Relaxed structures from a DFT study of Pt on Al's site in InAl7N8 (Cm)

They can include metastable forms and reference structures, such as a clean host or a free molecule. Learned potentials proposed many of the starting structures, and made any amorphous part.

A periodic cell (Al27In4N32Pt, atomic moments summing to 0.8 μB), relaxed in r2SCAN with forces of up to 0.12 eV/Å left:
64
Lattice="-5.0701 6.3149 5.4776 5.0701 6.3149 -5.4776 -5.1002 6.3149 -5.4806" pbc="T T T"
Al -0.003 10.935 -8.215
N -0.737 9.41 -7.452
Al -2.615 9.469 -7.324
Al -2.545 12.586 -7.287
Al -2.689 15.807 -7.326
N -0.643 12.289 -7.096
N -2.985 6.331 -5.479
Al -0.031 6.319 -5.463
N 1.919 6.33 -5.456
N -3.152 9.495 -5.467
In -0.026 9.51 -5.499
N 2.082 9.504 -5.485
Al -5.085 9.563 -5.478
N -2.992 12.643 -5.461
N -3.166 15.797 -5.458
In -5.095 6.376 -5.432
Al 0.001 12.589 -5.358
Al -5.117 15.808 -5.444
N -0.649 7.793 -4.497
Al -2.527 7.909 -4.547
Al 2.48 7.929 -4.53
N -5.812 8.141 -4.548
N -5.739 11.01 -4.512
Al -2.542 11.068 -4.52
Al -2.543 14.215 -4.53
N -5.755 14.345 -4.476
N -5.756 17.277 -4.47
N -0.678 11.147 -4.4
Al -0.022 4.747 -2.76
Al -5.077 11.092 -2.788
N -3.173 4.706 -2.734
N 1.885 4.741 -2.732
N -3.016 7.915 -2.723
Al -0.047 7.877 -2.74
N 1.877 7.869 -2.71
N -3.179 11.05 -2.714
Al -0.02 11.082 -2.685
Al -5.095 14.204 -2.739
N -3.18 14.23 -2.721
Pt -5.322 7.7 -2.597
N -0.715 6.3 -1.992
N -5.88 9.608 -2.039
N -0.709 12.657 -1.928
Al -2.496 3.162 -1.829
N -0.578 3.171 -1.831
Al -2.604 6.306 -1.835
Al -2.486 9.491 -1.828
N -0.563 9.482 -1.802
Al -7.593 12.64 -1.836
N -5.669 12.63 -1.831
Al -2.596 12.645 -1.824
In -5.086 9.451 -0.087
N -3.14 6.323 0.031
In 0.008 6.373 -0.049
N -2.975 9.485 -0.006
Al -2.518 4.75 0.95
Al -2.533 7.91 0.945
Al -7.609 11.063 0.935
Al -2.542 11.06 0.945
N -5.732 7.787 1.007
N -5.73 11.148 0.968
N -3.188 4.779 2.753
Al -5.084 7.893 2.756
N -3.176 7.881 2.752

A periodic cell (Al27In4N32Pt, atomic moments summing to 2.4 μB), relaxed in r2SCAN with forces of up to 0.13 eV/Å left:
64
Lattice="-5.0701 6.3149 5.4776 5.0701 6.3149 -5.4776 -5.1002 6.3149 -5.4806" pbc="T T T"
Al -0.031 10.986 -8.215
N -0.747 9.444 -7.451
Al -2.628 9.47 -7.322
Al -2.565 12.608 -7.295
Al -2.699 15.806 -7.304
N -0.678 12.422 -7.182
In -5.084 6.325 -5.485
N -2.975 6.323 -5.483
Al -0.034 6.312 -5.46
N 1.906 6.311 -5.461
N -3.168 9.477 -5.464
In -0.016 9.5 -5.504
N 2.086 9.491 -5.483
N -3 12.634 -5.459
Al -0.035 12.609 -5.403
Al -5.125 15.799 -5.434
N -3.187 15.793 -5.44
Al -2.5 7.901 -4.568
N -5.83 8.041 -4.605
N -0.631 7.792 -4.496
Al 2.482 7.903 -4.535
N -5.752 10.962 -4.487
Al -2.555 11.055 -4.523
Al -2.555 14.212 -4.528
N -5.765 14.33 -4.473
N -5.763 17.27 -4.471
N -0.685 11.149 -4.439
Al -5.1 11.081 -2.752
N -3.188 4.722 -2.724
Al -0.02 4.749 -2.745
N 1.883 4.742 -2.728
N -2.933 7.921 -2.731
Al -0.034 7.876 -2.733
N 1.887 7.872 -2.71
N -3.192 11.036 -2.711
Al -0.022 11.083 -2.715
Al -5.105 14.222 -2.735
N -3.191 14.231 -2.719
Pt -5.044 7.86 -2.642
N -0.695 6.301 -1.967
N -0.726 12.639 -1.961
N -5.913 9.644 -1.918
Al -2.506 3.16 -1.831
N -0.589 3.166 -1.839
Al -2.573 6.294 -1.823
Al -2.456 9.505 -1.816
N -0.545 9.488 -1.804
Al -7.593 12.637 -1.841
N -5.674 12.649 -1.83
Al -2.609 12.639 -1.828
Al -0.012 3.197 0.004
N -3.155 6.318 0.02
In 0.001 6.337 -0.013
In -5.074 9.467 -0.023
N -2.964 9.481 -0.002
Al -2.539 7.901 0.946
Al -7.615 11.058 0.943
Al -2.541 11.059 0.949
Al -2.532 4.739 0.951
N -5.746 7.785 1.004
N -5.741 11.164 0.997
N -3.194 4.777 2.749
Al -5.097 7.882 2.75
N -3.184 7.879 2.751

A periodic cell (Al27In4N32Pt, charge +2, atomic moments summing to 0.8 μB), relaxed in r2SCAN with forces of up to 0.16 eV/Å left:
64
Lattice="-5.0701 6.3149 5.4776 5.0701 6.3149 -5.4776 -5.1002 6.3149 -5.4806" pbc="T T T"
Al 0.005 10.943 -8.228
N -0.739 9.449 -7.434
Al -2.621 9.461 -7.317
Al -2.578 12.583 -7.283
Al -2.724 15.811 -7.299
N -0.589 12.472 -7.2
N -2.986 6.317 -5.476
N -3.159 9.477 -5.453
In -0.011 9.485 -5.487
N 2.102 9.479 -5.471
Al -5.076 9.563 -5.493
N -2.981 12.627 -5.466
N -3.172 15.791 -5.451
Al -0.038 6.318 -5.449
N 1.916 6.321 -5.449
Al -5.126 15.794 -5.435
Al -2.53 7.893 -4.579
N -0.664 7.789 -4.463
Al 2.455 7.903 -4.537
N -5.792 8.086 -4.532
N -5.741 10.974 -4.485
Al -2.54 11.054 -4.521
Al -2.549 14.209 -4.523
N -5.755 14.335 -4.462
N -5.756 17.279 -4.468
N -0.673 11.149 -4.44
Al -5.066 11.124 -2.774
N -3.176 4.696 -2.72
Al -0.024 4.749 -2.737
N 1.89 4.743 -2.717
Pt -5.199 7.868 -2.663
N -3.143 7.868 -2.703
Al -0.02 7.869 -2.723
N 1.929 7.863 -2.701
N -3.18 11.032 -2.711
Al -0.025 11.073 -2.711
Al -5.097 14.221 -2.726
N -3.187 14.222 -2.718
N -0.723 6.313 -1.97
N -5.866 9.595 -1.984
N -0.722 12.646 -1.955
Al -2.497 3.139 -1.827
N -0.579 3.162 -1.823
Al -2.592 6.243 -1.791
Al -2.48 9.515 -1.797
N -0.571 9.466 -1.811
Al -7.594 12.636 -1.836
N -5.672 12.637 -1.815
Al -2.607 12.642 -1.825
N -3.143 6.309 0.041
In 0.007 6.355 -0.016
In -5.066 9.482 0.007
N -2.968 9.476 0.007
Al -5.062 6.292 0.126
Al -7.617 11.052 0.947
Al -2.522 4.734 0.963
N -5.736 7.79 1.001
Al -2.529 7.896 0.962
Al -2.538 11.059 0.957
N -5.741 11.164 0.996
N -3.186 4.763 2.762
Al -5.082 7.887 2.754
N -3.176 7.875 2.76
In -5.051 6.317 5.458

A periodic cell (Al27In4N32Pt, charge -3), relaxed in r2SCAN with forces of up to 0.21 eV/Å left:
64
Lattice="-5.0701 6.3149 5.4776 5.0701 6.3149 -5.4776 -5.1002 6.3149 -5.4806" pbc="T T T"
Al -0.021 11.057 -8.181
N -0.686 9.464 -7.442
Al -2.591 9.542 -7.283
N -0.11 12.656 -7.252
Al -2.603 15.776 -7.319
Pt -2.79 12.047 -7.034
In -5.068 6.343 -5.474
N -2.963 6.311 -5.469
N 1.96 6.327 -5.484
In 0.049 9.493 -5.487
N 2.153 9.519 -5.473
Al 0.011 6.323 -5.449
N -3.159 9.397 -5.404
Al -5.082 9.482 -5.425
Al -5.078 15.786 -5.446
N -3.132 15.81 -5.45
N -2.974 12.728 -5.047
Al -2.511 11.044 -4.555
N -0.646 7.791 -4.511
Al -2.51 7.874 -4.525
Al 2.543 7.918 -4.494
N -5.707 10.959 -4.464
N -5.701 14.321 -4.473
N -5.703 17.266 -4.48
N -5.744 8.013 -4.45
N -0.616 11.157 -4.438
Al -2.48 14.309 -4.437
N 1.779 4.387 -3.073
N -3.143 7.968 -2.761
N 1.804 8.103 -2.842
N -3.147 4.673 -2.75
Al 0.006 4.795 -2.714
Al -5.065 7.922 -2.709
Al -0.01 7.891 -2.744
Al -5.052 11.037 -2.731
N -3.147 11.024 -2.689
Al 0.041 11.077 -2.71
Al -5.052 14.236 -2.733
N -3.146 14.28 -2.643
N -0.849 6.359 -2.009
N -0.673 12.652 -1.961
N -5.772 9.486 -1.95
Al -2.455 9.467 -1.865
Al -2.567 12.645 -1.86
Al -2.456 3.195 -1.8
N -0.556 3.168 -1.783
Al -2.784 6.332 -1.815
N -0.557 9.508 -1.805
Al -7.54 12.643 -1.811
N -5.616 12.636 -1.823
In 0.082 6.312 -0.105
N -2.899 9.424 -0.07
In -4.996 9.51 0.002
Al -5.072 6.338 0.072
N -3.093 6.327 0.115
Al -2.473 11.024 0.853
Al -2.48 4.759 0.985
N -5.666 7.845 1.047
Al -2.476 7.903 0.982
Al -7.592 11.061 0.95
N -5.737 11.187 0.985
N -3.12 4.793 2.797
Al -5.01 7.916 2.781
N -3.109 7.862 2.805

A periodic cell (Al27In4N32Pt, charge -2, atomic moments summing to 0.8 μB), relaxed in r2SCAN with forces of up to 0.19 eV/Å left:
64
Lattice="-5.0701 6.3149 5.4776 5.0701 6.3149 -5.4776 -5.1002 6.3149 -5.4806" pbc="T T T"
Al -0.03 11.029 -8.21
Pt -2.178 12.623 -7.653
N -0.748 9.471 -7.443
Al -2.645 9.501 -7.308
Al -2.645 15.759 -7.307
N -0.124 12.633 -7.204
In -5.025 12.629 -5.555
N -3.018 6.316 -5.473
Al -0.046 6.316 -5.453
N 1.896 6.317 -5.478
In 5.043 6.318 -5.47
Al -5.12 9.5 -5.455
N -3.176 9.487 -5.455
In 0.009 9.472 -5.485
N 2.111 9.48 -5.463
Al -5.12 15.76 -5.455
N -3.176 15.773 -5.454
N -3.01 12.629 -5.235
N -0.72 7.781 -4.511
Al -2.578 7.904 -4.544
Al 2.543 7.861 -4.482
N -5.731 8.038 -4.49
N -5.747 10.955 -4.473
Al -2.551 11.056 -4.493
Al -2.551 14.203 -4.493
N -5.747 14.305 -4.474
N -5.729 17.224 -4.492
N -0.66 11.141 -4.435
N 1.712 4.575 -2.83
N 1.715 8.052 -2.827
N -3.169 4.676 -2.739
Al -0.115 4.753 -2.748
Al -5.099 7.92 -2.731
Al -0.113 7.877 -2.748
N -3.169 7.956 -2.74
Al -5.108 11.036 -2.733
N -3.201 11.015 -2.674
Al -0.016 11.056 -2.701
Al -5.108 14.225 -2.734
N -3.201 14.246 -2.675
N -0.81 6.315 -1.972
N -5.818 9.476 -1.964
N -0.73 12.63 -1.96
N -0.616 3.149 -1.804
Al -2.514 3.153 -1.807
Al -2.738 6.316 -1.809
Al -2.513 9.478 -1.807
N -0.614 9.482 -1.805
Al -7.597 12.63 -1.816
N -5.678 12.631 -1.825
Al -2.626 12.631 -1.835
In -5.06 9.475 -0.007
N -2.957 9.467 0.014
Al -5.065 6.316 0.123
N -3.116 6.315 0.104
Al -7.649 11.043 0.933
Al -2.514 4.732 0.979
N -5.73 7.805 1.043
Al -2.514 7.9 0.978
Al -2.526 11.087 0.996
N -5.79 11.166 0.966
N -3.175 4.765 2.789
Al -5.086 7.89 2.777
N -3.175 7.865 2.788

A periodic cell (Al55In8N64Pt, charge +1, atomic moments summing to 1.6 μB), relaxed in r2SCAN:
128
Lattice="-10.1702 -6.3149 -0.003 10.1702 -6.3149 0.003 0.0301 -6.3149 10.9582" pbc="T T T"
Al -0.021 -9.475 0.041
N 1.925 -9.479 0.032
N -8.046 -6.315 0.006
Al -5.103 -6.315 0.037
N -3.152 -6.315 0.026
In -0.004 -6.316 0.002
N 2.106 -6.315 0.007
Al 5.05 -6.315 0.029
N 7.009 -6.315 0.021
Al -0.021 -3.155 0.04
N 1.926 -3.151 0.032
Al -2.532 -11.041 0.903
Al 2.532 -7.894 0.948
Al 7.638 -7.904 0.905
Al 2.532 -4.736 0.948
Al 2.554 -11.055 0.957
N -0.662 -10.946 1.025
N -0.656 -8.012 1.022
Al -7.616 -7.889 0.954
Al -2.535 -7.891 0.955
N -5.74 -7.78 1.017
N 4.406 -7.781 0.998
N -5.741 -4.85 1.016
N 4.406 -4.848 0.998
Al -2.535 -4.738 0.955
N -0.655 -4.619 1.021
N -0.662 -1.685 1.024
Al 0.008 -10.993 2.749
N -3.244 -10.93 2.669
N 6.928 -8.015 2.672
Al 5.02 -7.9 2.735
Al 5.019 -4.729 2.736
Al 0.009 -1.638 2.749
N 1.908 -11.04 2.774
N -8.263 -7.906 2.769
Al -5.087 -7.868 2.755
N -3.173 -7.857 2.764
Al -0.002 -7.906 2.76
N 1.916 -7.913 2.769
Al -5.086 -4.762 2.754
N -3.173 -4.772 2.764
Al -0.002 -4.724 2.76
N 1.917 -4.717 2.769
N -0.706 -9.468 3.533
N -5.789 -6.315 3.527
N 4.398 -6.315 3.52
N -0.706 -3.163 3.534
Pt -2.494 -12.63 3.682
N -0.467 -12.631 3.723
Al 2.504 -12.63 3.664
Al -7.579 -9.469 3.662
N -5.664 -9.462 3.667
Al 2.591 -9.475 3.664
N 4.508 -9.482 3.668
Al 7.582 -9.518 3.66
Al -2.589 -9.427 3.657
Al -2.482 -6.315 3.658
N -0.559 -6.315 3.67
Al 2.486 -6.315 3.658
N 1.966 -12.63 5.522
In -10.133 -9.479 5.482
N -8.028 -9.472 5.491
Al -5.089 -9.465 5.514
N -3.133 -9.47 5.504
In 0.037 -9.467 5.485
N 2.142 -9.473 5.494
Al 5.082 -9.479 5.517
N 7.038 -9.475 5.506
In -5.055 -6.315 5.48
N -2.945 -6.315 5.486
Al 0.002 -6.314 5.521
N 1.96 -6.314 5.509
In 5.083 -6.314 5.486
N -2.946 -12.629 5.643
Al 0.044 -12.63 5.603
Al 7.658 -11.061 6.44
Al -7.6 -11.048 6.441
Al -2.512 -7.883 6.438
Al 2.57 -7.895 6.444
Al -2.493 -14.268 6.481
Al 2.579 -14.216 6.451
N -0.628 -14.107 6.511
N -0.628 -11.153 6.512
Al -2.493 -10.991 6.482
Al 2.58 -11.042 6.45
N -5.715 -10.935 6.492
N 4.453 -10.937 6.498
N -5.718 -8.007 6.495
N 4.455 -8.009 6.494
N -0.634 -7.78 6.498
N -0.635 -4.85 6.498
N -8.24 -11.07 8.243
Al -5.073 -11.032 8.241
Al 5.098 -11.033 8.24
N 7.014 -11.034 8.243
Al -5.073 -7.911 8.237
N -3.157 -7.91 8.24
Al 0.016 -7.874 8.241
N 1.931 -7.875 8.246
Al 5.097 -7.912 8.243
Al 0.015 -4.756 8.241
N -3.158 -14.233 8.255
Al 0.021 -14.197 8.258
N 1.931 -14.193 8.252
Al 0.021 -11.062 8.258
N 1.931 -11.067 8.252
N -3.158 -11.026 8.256
N -0.689 -12.63 9.003
N -5.775 -9.473 9
N 4.395 -9.472 9.003
N -0.689 -6.315 9.009
Al -2.468 -15.794 9.131
Al 2.508 -15.791 9.139
Al -7.553 -12.63 9.133
N -5.632 -12.63 9.142
Al -2.577 -12.63 9.136
Al 2.611 -12.63 9.138
N 4.53 -12.629 9.141
Al 7.592 -12.63 9.127
Al -2.469 -9.466 9.131
Al 2.508 -9.469 9.139
N -0.55 -15.792 9.152
N -0.55 -9.467 9.151
N -2.936 -15.776 10.95
N -2.935 -9.484 10.949
In -5.049 -15.785 10.953
In -10.12 -12.631 10.954
In -5.049 -9.476 10.953

A periodic cell (Al55In8N64Pt, charge +3), relaxed in r2SCAN:
128
Lattice="-10.1702 -6.3149 -0.003 10.1702 -6.3149 0.003 0.0301 -6.3149 10.9582" pbc="T T T"
N -2.98 -9.464 0.005
Al -0.017 -9.465 0.025
N 1.926 -9.478 0.03
N -8.043 -6.315 0.004
Al -5.109 -6.315 0.034
N -3.156 -6.315 0.025
N 2.12 -6.314 0.008
Al 5.045 -6.315 0.02
N 7.007 -6.316 0.015
N -2.98 -3.166 0.005
Al -0.018 -3.164 0.025
N 1.925 -3.151 0.029
Al -2.51 -11.054 0.847
Al 2.557 -11.056 0.946
Al -7.613 -7.889 0.943
Al -2.531 -7.887 0.949
Al 2.53 -7.897 0.946
Al 7.658 -7.893 0.851
Al -2.531 -4.743 0.949
Al 2.53 -4.731 0.946
N -0.661 -10.947 1.006
N -0.655 -8.01 1.016
N -5.741 -7.781 1.017
N 4.421 -7.78 1.005
N -5.742 -4.849 1.017
N 4.422 -4.849 1.006
N -0.655 -4.619 1.016
N -0.664 -1.683 1.008
N -3.219 -11.04 2.727
Al 0.026 -10.96 2.713
N 6.946 -7.907 2.732
Al -5.094 -4.763 2.75
Al 0.026 -1.669 2.713
N 1.906 -11.043 2.77
N -8.265 -7.901 2.766
Al -5.093 -7.867 2.75
N -3.177 -7.874 2.759
Al -0.001 -7.899 2.751
N 1.916 -7.917 2.766
Al 4.956 -7.889 2.756
N -3.177 -4.757 2.758
Al -0.002 -4.73 2.751
N 1.916 -4.711 2.767
Al 4.959 -4.74 2.756
N -0.71 -9.469 3.527
N -5.787 -6.315 3.526
N 4.371 -6.314 3.537
N -0.711 -3.16 3.528
Pt -2.518 -12.632 3.639
N -0.531 -12.628 3.689
Al 2.509 -12.63 3.659
Al 7.599 -9.559 3.694
Al -7.584 -9.467 3.661
N -5.654 -9.466 3.667
Al 2.585 -9.476 3.664
N 4.515 -9.479 3.668
Al -2.57 -9.386 3.691
Al -2.483 -6.315 3.654
N -0.563 -6.314 3.665
Al 2.454 -6.314 3.661
N -2.975 -12.632 5.519
N 1.944 -12.63 5.506
In -10.129 -9.482 5.482
N -8.028 -9.468 5.486
Al -5.1 -9.458 5.52
N -3.141 -9.467 5.502
In 0.039 -9.464 5.485
N 2.141 -9.476 5.489
Al 5.07 -9.487 5.523
N 7.029 -9.48 5.505
In -5.056 -6.316 5.479
N -2.947 -6.316 5.478
Al -0.004 -6.315 5.521
N 1.955 -6.314 5.513
In 5.002 -6.314 5.513
Al 0.041 -12.63 5.622
Al 2.574 -14.215 6.45
Al 7.655 -11.072 6.447
Al -7.619 -11.042 6.447
Al 2.573 -11.044 6.45
Al -2.515 -7.873 6.444
Al -2.5 -14.299 6.484
N -0.65 -14.105 6.501
N -0.651 -11.156 6.502
Al -2.501 -10.962 6.485
N -5.726 -10.92 6.5
N 4.444 -10.945 6.496
N -5.725 -8 6.493
N 4.444 -8.024 6.502
Al 2.55 -7.9 6.45
N -0.64 -7.782 6.493
N -0.641 -4.848 6.493
N -3.17 -14.223 8.243
N 1.919 -14.19 8.244
Al 5.089 -14.224 8.24
N -8.249 -11.068 8.245
N 1.918 -11.069 8.244
Al -5.089 -11.031 8.249
N -3.17 -11.037 8.243
Al 5.089 -11.036 8.239
N 7.006 -11.031 8.242
N -3.165 -7.915 8.24
Al 0.009 -7.874 8.238
N 1.921 -7.876 8.248
Al 0.009 -4.756 8.238
Al 0.012 -14.196 8.256
Al 0.011 -11.064 8.257
Al 5.08 -7.914 8.252
N -0.694 -12.63 9.002
N -5.783 -9.469 8.999
N 4.387 -9.476 9.001
N -0.699 -6.315 9.001
Al -2.475 -15.796 9.128
N -0.563 -15.79 9.145
Al 2.5 -15.788 9.133
Al -7.561 -12.63 9.128
N -5.64 -12.63 9.142
Al -2.578 -12.63 9.139
Al 2.607 -12.63 9.131
N 4.527 -12.63 9.143
Al 7.587 -12.631 9.11
Al -2.477 -9.465 9.129
N -0.563 -9.469 9.145
Al 2.499 -9.472 9.132
In -10.106 -12.631 10.932
In -5.065 -9.481 10.946
In 5.105 -9.463 10.948
In 0.034 -12.63 10.956

A periodic cell (Al55In8N64Pt, charge -1, atomic moments summing to 1.6 μB), relaxed in r2SCAN:
128
Lattice="-10.1702 -6.3149 -0.003 10.1702 -6.3149 0.003 0.0301 -6.3149 10.9582" pbc="T T T"
Al -0.029 -9.48 0.043
N 1.919 -9.481 0.021
In -10.157 -6.316 0.001
N -8.042 -6.315 0
Al -5.097 -6.315 0.029
N -3.149 -6.315 0.025
In -0.022 -6.315 0.003
Al 5.045 -6.315 0.031
N 6.998 -6.316 0.004
In 5.105 -3.169 0.002
In -5.066 -3.146 -0.001
Al -0.029 -3.15 0.043
N 1.919 -3.149 0.021
Al -2.542 -11.056 0.944
Al -7.609 -7.895 0.95
Al 2.511 -7.893 0.944
Al 7.628 -7.891 0.947
Al 2.512 -4.738 0.944
Al 2.561 -11.049 0.953
N -0.655 -10.944 1.025
N -0.67 -8.012 1.017
Al -2.55 -7.903 0.959
N -5.732 -7.784 1.003
N 4.372 -7.779 0.982
N 4.372 -4.851 0.982
N -5.732 -4.846 1.003
Al -2.55 -4.727 0.96
N -0.669 -4.618 1.017
N -0.655 -1.686 1.025
N -3.321 -10.891 2.622
N 6.848 -8.057 2.623
N -8.234 -7.931 2.747
Al 5.015 -7.886 2.728
Al 5.016 -4.744 2.728
Al 5.066 -11.068 2.76
Al 0.017 -11.03 2.769
N 1.936 -11.013 2.75
Al -10.153 -7.914 2.766
Al -5.103 -7.876 2.756
N -3.186 -7.861 2.768
Al -0.023 -7.914 2.758
N 1.89 -7.911 2.763
N -3.186 -4.77 2.768
Al -0.022 -4.715 2.759
N 1.89 -4.719 2.763
Pt -2.332 -12.633 3.535
N -0.717 -9.475 3.52
N -5.813 -6.315 3.516
N 4.344 -6.315 3.511
N -0.718 -3.154 3.521
Al -2.614 -9.481 3.639
Al 7.556 -9.465 3.642
Al 2.449 -12.629 3.664
Al -7.584 -9.474 3.655
N -5.683 -9.465 3.668
Al 2.586 -9.47 3.658
N 4.487 -9.479 3.671
Al -2.503 -6.316 3.654
N -0.579 -6.315 3.665
Al 2.467 -6.315 3.653
N -0.216 -12.628 3.753
In -5.005 -12.629 5.426
In 5.088 -12.63 5.472
N -8.038 -9.474 5.489
Al -5.09 -9.486 5.507
N -3.138 -9.474 5.504
In 0.022 -9.473 5.471
N 2.133 -9.47 5.492
Al 5.08 -9.458 5.511
N 7.032 -9.471 5.507
N -2.964 -6.315 5.485
Al -0.018 -6.314 5.516
N 1.93 -6.314 5.505
In 0.021 -3.157 5.471
Al 0.066 -12.629 5.59
N 2.013 -12.629 5.559
N -2.943 -12.629 5.672
Al -7.598 -11.057 6.426
Al 7.643 -11.053 6.43
Al -2.527 -7.891 6.427
Al 2.573 -7.887 6.428
Al -2.492 -14.222 6.455
Al 2.587 -14.221 6.451
N -0.611 -14.108 6.519
N -0.611 -11.15 6.519
N -5.724 -10.956 6.479
Al -2.492 -11.037 6.456
Al 2.587 -11.037 6.451
N 4.461 -10.925 6.497
N -5.709 -8.02 6.494
N 4.447 -7.988 6.482
N -0.647 -7.782 6.495
N -0.647 -4.848 6.495
N -8.243 -11.071 8.237
Al -5.067 -11.037 8.222
Al 5.095 -11.028 8.238
N 7.01 -11.034 8.24
Al -5.075 -7.916 8.235
N -3.16 -7.911 8.236
Al 0.011 -7.874 8.235
N 1.928 -7.874 8.239
Al 5.103 -7.908 8.224
Al 0.01 -4.756 8.235
N -3.154 -14.24 8.256
Al 0.023 -14.198 8.254
N 1.934 -14.196 8.255
Al 0.022 -11.061 8.255
N 1.934 -11.063 8.255
N -3.155 -11.02 8.257
N -0.691 -12.63 9
N -5.774 -9.481 8.999
N 4.397 -9.464 9.001
N -0.689 -6.315 9.005
Al -2.471 -15.791 9.128
N -0.549 -15.794 9.149
Al 2.51 -15.793 9.135
Al -7.553 -12.63 9.126
N -5.633 -12.63 9.137
Al -2.582 -12.63 9.125
Al 2.606 -12.629 9.137
N 4.525 -12.63 9.136
Al 7.589 -12.63 9.125
Al -2.471 -9.469 9.128
N -0.549 -9.465 9.149
Al 2.51 -9.467 9.135
N -2.927 -15.785 10.941
N -2.927 -9.477 10.941
N 2.113 -12.63 10.957

A periodic cell (Al55In8N64Pt, charge -3), relaxed in r2SCAN:
128
Lattice="-10.1702 -6.3149 -0.003 10.1702 -6.3149 0.003 0.0301 -6.3149 10.9582" pbc="T T T"
In 0.027 -12.614 0.012
In -5.049 -9.481 0.005
Al -0.038 -9.479 0.043
N 1.915 -9.469 0.017
In 5.131 -9.427 0.023
N -8.028 -6.305 -0.001
Al -5.087 -6.303 0.029
N -3.145 -6.313 0.017
N 2.072 -6.311 0
Al 5.051 -6.313 0.046
N 7.007 -6.311 0.001
Al -0.019 -3.151 0.035
N 1.926 -3.152 0.011
Al 7.665 -7.911 0.873
Al 2.519 -4.736 0.948
Al -2.556 -11.049 0.988
Al 2.575 -11.031 0.955
N -0.663 -10.939 1.019
N -0.676 -8.009 1.016
Al -7.608 -7.896 0.953
Al -2.563 -7.902 0.965
Al 2.516 -7.884 0.956
N -5.729 -7.775 0.996
N 4.367 -7.762 1.004
N -5.717 -4.829 0.998
N 4.375 -4.842 0.979
Al -2.56 -4.715 0.974
N -0.672 -4.616 1.009
N -0.635 -1.684 0.996
N 6.847 -8.259 2.412
N -3.311 -10.84 2.622
N 1.934 -10.963 2.724
N -8.251 -7.963 2.72
Al 5.057 -4.73 2.732
Al 5.06 -11.059 2.774
Al -0.002 -11.033 2.767
Al -5.126 -7.858 2.766
Al -0.036 -7.917 2.76
N 1.868 -7.904 2.762
Al 5.088 -7.854 2.768
Al 10.134 -7.896 2.779
N -3.199 -7.839 2.771
N -3.19 -4.789 2.784
Al -0.032 -4.719 2.753
N 1.868 -4.715 2.751
N -0.731 -9.469 3.519
N -5.882 -6.302 3.508
N 4.277 -6.275 3.474
N -0.707 -3.181 3.517
Al -7.596 -9.472 3.646
Al -2.636 -9.486 3.626
Al 2.442 -6.304 3.639
N -0.104 -12.611 3.695
Al 2.291 -12.624 3.656
N -5.699 -9.451 3.676
Al 2.597 -9.456 3.652
N 4.486 -9.465 3.688
Al 7.554 -9.423 3.677
Al -2.517 -6.311 3.661
N -0.586 -6.319 3.67
Pt 7.389 -6.905 3.912
In 5.057 -12.625 5.448
In 5.173 -6.326 5.385
Al -0.01 -12.626 5.532
N -8.052 -9.475 5.488
Al -5.103 -9.483 5.507
In 0.021 -9.465 5.455
N 2.127 -9.464 5.49
Al 5.086 -9.464 5.52
N -3.148 -9.449 5.509
N -2.981 -6.332 5.493
Al -0.021 -6.316 5.516
N 1.918 -6.313 5.505
In 0.001 -3.158 5.465
N 1.982 -12.628 5.584
N 7.007 -9.572 5.57
N -2.969 -12.557 5.884
Al -2.512 -14.234 6.394
Al 2.567 -14.213 6.446
Al -7.597 -11.054 6.419
Al 2.569 -11.044 6.447
Al -2.538 -7.889 6.425
Al 2.58 -7.884 6.423
N -0.617 -14.114 6.514
N -0.608 -11.127 6.513
Al 7.633 -11.09 6.455
N -5.733 -10.955 6.476
Al -2.492 -10.975 6.49
N 4.439 -10.933 6.508
N -5.723 -8.013 6.499
N 4.441 -7.988 6.485
N -0.653 -7.78 6.497
N -0.65 -4.859 6.502
Al 0.013 -14.197 8.24
N -8.239 -11.07 8.238
Al 0.028 -11.059 8.241
Al -5.062 -11.029 8.213
Al 5.094 -11.031 8.24
Al -5.076 -7.914 8.236
N -3.157 -7.903 8.238
Al 0.019 -7.87 8.231
N 1.933 -7.867 8.239
Al 5.12 -7.908 8.214
Al 0.016 -4.756 8.234
N -3.149 -14.259 8.263
N 1.93 -14.196 8.261
N 1.936 -11.059 8.262
N 7.009 -11.051 8.262
N -3.157 -10.994 8.28
N -0.689 -12.625 8.989
N -5.771 -9.476 9.01
N 4.402 -9.462 9.003
N -0.682 -6.315 9.008
Al -2.472 -15.792 9.127
N -0.545 -15.797 9.144
Al 2.515 -15.788 9.139
Al -7.538 -12.625 9.126
N -5.622 -12.626 9.133
Al -2.587 -12.632 9.101
Al 2.604 -12.63 9.141
N 4.521 -12.631 9.143
Al 7.593 -12.628 9.139
Al -2.46 -9.469 9.114
N -0.535 -9.461 9.137
Al 2.52 -9.463 9.133
N -2.916 -15.783 10.935
N -2.908 -9.499 10.891
In -0.007 -12.629 10.955
